Simulation summary

Ti2HfC3 (space group I4/mmm) | DFT-PBEsol | V/N 10.7 Å³ per atom
(010) HfSb2 surface (space group Pnnm), 18.7 Å film | hybrid DFT (HSE06) | work function Φ 5.01 eV
PtRu5 (space group P-62m), neutral Ru_{Pt}, 36-atom cell, Ru-rich | DFT (r2SCAN) | E_f -0.17 eV
K2PbSeTe (space group P21/m), (010) surface, 13.5 Å film | HSEsol | conduction band minimum below the vacuum level 2.53 eV
Au7Pt (space group Fm-3m), neutral Au_{Pt}, 32-atom cell, Au-rich | DFT (r2SCAN) | E_f -0.03 eV
Ti2Co3Ni (space group R-3m), Hf substituting for Ti, 1 in 8 | SevenNet-l3i5 (machine-learned potential) | substitutional energy -0.22 eV
RbZnI3 (space group C2/m), (001) surface, 11.7 Å film | HSEsol | calculated VBM–CBM gap 4.39 eV
SnPtLa (space group P31m) | DFT (r2SCAN) | cell parameter a 7.693 Å | cell parameter along the c axis 4.200 Å